Calculated properties

crystal  symmetry  system  method  remark  binding energy Eb (positive values indicate an attractive interaction) [eV]
Cu  Fm-3m  C-F pair (interstitial C and F on Cu's site), 108-site supercell, 2.61 Å apart, sharing no host neighbours, C beside 5 Cu  DFT (r2SCAN)  not checked against measurements  0.071